## Cs1 Cu1 Hg1 S2 in Cmme
r2SCAN+rVV10 results
magnetic moment: 0.00 Bohr magnetons per atom

## F6 Hf1 Na1 Tl1 in P4/nmm
r2SCAN results
crystallographic density D_x: 5.40 g/cm^3
energy relative to competing phases: 12 meV/atom
cohesive energy of the solid: 5.05 eV per atom